{"formula": "reaction Si(OH)3-SiH3 + F⁻ (Si-Si cleavage, aqueous, Si cluster model)", "case": "6 further explicit waters, etchant at 1 mol/L, associative path", "xc": "LC-ωPBE-D3(BJ)/SMD//B3LYP-D4", "remark": "this method missed its lab check", "Gibbs energy of the reactant complex relative to the separated reactants (25 °C) [kJ/mol]": 4.7, "Gibbs energy of the first transition state relative to the separated reactants (Si-F forms, 25 °C) [kJ/mol]": 34.2, "Gibbs energy of the first intermediate relative to the separated reactants (adduct, 25 °C) [kJ/mol]": 27.8, "Gibbs energy of the second transition state relative to the separated reactants (Si-Si breaks, 25 °C) [kJ/mol]": 60.9, "Gibbs energy of the second intermediate relative to the separated reactants (with the bond broken and a new group on the center, 25 °C) [kJ/mol]": 35.7, "Gibbs energy of the third transition state relative to the separated reactants (H transfer, 25 °C) [kJ/mol]": 33.0}
{"formula": "Ge-Ge bond oxidation by aqueous peracetic acid (Ge cluster model GeH(GeH3)(OH)-GeH3)", "case": "3 further explicit waters, etchant at 1 mol/L, multistep oxidation", "xc": "r2SCAN-D4/SMD//B3LYP-D4", "remark": "this method missed its lab check", "Gibbs energy of the reactant complex relative to the separated reactants (25 °C) [kJ/mol]": 14.6, "Gibbs energy of the first transition state relative to the separated reactants (Ge-O forms and 2 H transfers, 25 °C) [kJ/mol]": 66.2, "Gibbs energy of the first intermediate relative to the separated reactants (adduct, 25 °C) [kJ/mol]": 66.7, "Gibbs energy of the second intermediate relative to the separated reactants (adduct, 25 °C) [kJ/mol]": 22.5, "Gibbs energy of the third transition state relative to the separated reactants (Ge-O forms, Ge-Ge breaks and O-O breaks, 25 °C) [kJ/mol]": 62.1, "Gibbs energy of the product complex relative to the separated reactants (25 °C) [kJ/mol]": -347.7}